DFT results

[rev-vdW-DF2] NH2NH(ads) on NH-precovered Ir(111) with a NH areal density of 7.8 × 10^14 cm⁻², in-plane cell area 1.03 nm² (remark: the layer rearranges into a higher form than its reference, and a lower one may exist): minimum adsorbate–surface N–Ir distance = 2.10 angstrom, length of the N–H bond in the adsorbed state = 1.03 angstrom, intramolecular N–N bond length of the adsorbed species = 1.48 angstrom